compound & symmetry & system & functional & remark & result & experiment \\
\hline
BAs & P63/mmc & sheet, 1 layer & rev-vdW-DF2 & - & cleavage energy E$_{cl}$ 0.32 J/m^2 & - \\
stishovite (silicon dioxide) & - & (110) surface plane, slab thickness = 5.9 Å & DFT (LDA) & - & ionisation energy 8.41 eV & SiO2 (amorphous): ionisation energy = 9.4 eV \\
monoclinic Hf$_{3}$ZrS$_{5}$Se$_{3}$ & Cm, monoclinic & neutral vacant selenium site (site 1 of 3), 24-atom cell, chemical potentials of the pure elements & SevenNet-l3i5+D3(BJ) (machine-learned potential) & - & formation energy E$_{f}$ 3.26 eV & - \\
cubic zinc sulphide(110) slab & - & slab thickness = 3.8 Å & PBEsol+D3 & doubtful: it includes the strain energy of another functional's geometry & surface energy per unit area 0.64 J/m^2 & - \\
GaAl2P2As & Imm2 & (010) surface, 17.8 Å film & DFT-r2SCAN & doubtful: it includes the strain energy of another functional's geometry & surface energy per unit area 1.05 J/m^2 & - \\
tetragonal KFe$_{2}$As$_{2}$ & I4/mmm, tetragonal & - & DFT (LDA) & - & magnetic moment per atom 0.25 μB per atom & - \\
tetragonal PtPd(110) slab & I4$_{1}$/amd, tetragonal & slab thickness = 9.8 Å & DFT-PBE & - & surface energy per unit area 1.78 J/m^2 & - \\
monoclinic MoReS$_{4}$ & Cm, monoclinic & - & vdW-DF-cx & doubtful: it includes the strain energy of another functional's geometry & formation energy from the elements -0.79 eV atom⁻¹ & - \\